First-principles data

- the gas-phase reaction [ScEt3]2 → 2 ScEt3: CCSD(T)//PBE0-D3(BJ) (remark: not checked against measurements) heat of dissociation at 298 K 212.5 kJ/mol
- gas-phase reaction [InMe2Et]2 → 2 InMe2Et: CCSD(T)//PBE0-D3(BJ) heat of dissociation at 298 K 43.1 kJ/mol
- the gas-phase reaction [SnMe2]2 → 2 SnMe2: CCSD(T)//PBE0-D3(BJ) heat of dissociation at 298 K 119.0 kJ/mol
- gas-phase reaction [GaMe2(vinyl)]2 → 2 GaMe2(vinyl): CCSD(T)//PBE0-D3(BJ) (remark: not checked against measurements) heat of dissociation at 298 K 68.8 kJ/mol
- gas-phase reaction [Sc(NMe2)3]2 → 2 Sc(NMe2)3: ωB97M-V//PBE0-D3(BJ) (remark: not checked against measurements) heat of dissociation at 298 K 254.1 kJ/mol, Gibbs energy change on reaction at 298 K and 1 bar 196 kJ/mol, Gibbs energy change on reaction at 500 K and 1 bar 157 kJ/mol, Gibbs energy change on reaction at 700 K and 1 bar 118 kJ/mol
- the gas-phase reaction [GaH2I]2 → 2 GaH2I: ωB97M-V//PBE0-D3(BJ) (remark: not checked against measurements) heat of dissociation at 298 K 91.8 kJ/mol, Gibbs energy change on reaction at 298 K and 1 bar 43 kJ/mol, Gibbs energy change on reaction at 500 K and 1 bar 9 kJ/mol, Gibbs energy change on reaction at 700 K and 1 bar -25 kJ/mol
- gas-phase reaction [Sn(OMe)4]2 → 2 Sn(OMe)4: ωB97M(2)//PBE0-D3(BJ) (remark: not checked against measurements) heat of dissociation at 298 K 149.4 kJ/mol
- gas-phase reaction [GaMe2(SH)]2 → 2 GaMe2(SH): PBE0-D3(BJ) (remark: not checked against measurements) heat of dissociation at 298 K 126.4 kJ/mol, reaction entropy at a temperature of 298 K and a pressure of 1 bar 213 J/(mol K)
- gas-phase reaction [BCl2Br]2 → 2 BCl2Br: PBE0-D3(BJ) (remark: not checked against measurements; the dimer is a loose pair) heat of dissociation at 298 K 9.6 kJ/mol, reaction entropy at a temperature of 298 K and a pressure of 1 bar 150 J/(mol K)
- gas-phase reaction Nb2Cl10 → 2 NbCl5: r2SCAN-D4//PBE0-D3(BJ) (remark: not checked against measurements) 298 K dissociation enthalpy 43.2 kJ/mol
- gas-phase reaction [LuF3]2 → 2 LuF3: r2SCAN-D4//PBE0-D3(BJ) (remark: not checked against measurements) heat of dissociation at 298 K 276.3 kJ/mol
- gas-phase reaction [MoBr4]2 → 2 MoBr4: PBE0-D3(BJ) (remark: not checked against measurements; a ground state's spin is unsure) heat of dissociation at 298 K 47.8 kJ/mol, reaction entropy at a temperature of 298 K and a pressure of 1 bar 171 J/(mol K)
- gas-phase reaction [Ba(OEt)2]2 → 2 Ba(OEt)2: ωB97M-V//PBE0-D3(BJ) (remark: not checked against measurements) heat of dissociation at 298 K 212.9 kJ/mol, Gibbs energy change on reaction at 298 K and 1 bar 150 kJ/mol, Gibbs energy change on reaction at 500 K and 1 bar 105 kJ/mol, Gibbs energy change on reaction at 700 K and 1 bar 60 kJ/mol
- gas-phase reaction [MoBr5]2 → 2 MoBr5: ωB97M(2)//PBE0-D3(BJ) (remark: not checked against measurements; a ground state's spin is unsure) heat of dissociation at 298 K 63.6 kJ/mol
- gas-phase reaction [MoH5]2 → 2 MoH5: r2SCAN-D4//PBE0-D3(BJ) (remark: not checked against measurements) heat of dissociation at 298 K 316.3 kJ/mol
- gas-phase reaction [Cd(OiPr)2]2 → 2 Cd(OiPr)2: ωB97M(2)//PBE0-D3(BJ) (remark: not checked against measurements) heat of dissociation at 298 K 162.0 kJ/mol
- gas-phase reaction [AlMe2(NEt2)]2 → 2 AlMe2(NEt2): ωB97M(2)//PBE0-D3(BJ) (remark: not checked against measurements) heat of dissociation at 298 K 229.2 kJ/mol
- gas-phase reaction [TaH5]2 → 2 TaH5: ωB97M(2)//PBE0-D3(BJ) (remark: not checked against measurements) heat of dissociation at 298 K 315.6 kJ/mol
- gas-phase reaction [BCl2(SMe)]2 → 2 BCl2(SMe): CCSD(T)//PBE0-D3(BJ) (remark: not checked against measurements) heat of dissociation at 298 K 35.6 kJ/mol
- the gas-phase reaction Al2(CH3)6 → 2 Al(CH3)3: rev-vdW-DF2//PBE0-D3(BJ) (remark: not checked against measurements) 298 K dissociation enthalpy 77.3 kJ/mol
- gas-phase reaction [B(NHtBu)3]2 → 2 B(NHtBu)3: ωB97M(2)//PBE0-D3(BJ) (remark: not checked against measurements; a species has a lower, rearranged form; the dimer is a loose pair) heat of dissociation at 298 K 27.6 kJ/mol
- gas-phase reaction [InBr3]2 → 2 InBr3: r2SCAN-D4//PBE0-D3(BJ) heat of dissociation at 298 K 110.8 kJ/mol
- gas-phase reaction [ZnClBr]2 → 2 ZnClBr: ωB97M(2)//PBE0-D3(BJ) (remark: not checked against measurements) heat of dissociation at 298 K 86.4 kJ/mol
- gas-phase reaction [Sc(SMe)3]2 → 2 Sc(SMe)3: r2SCAN-D4//PBE0-D3(BJ) (remark: not checked against measurements) heat of dissociation at 298 K 262.9 kJ/mol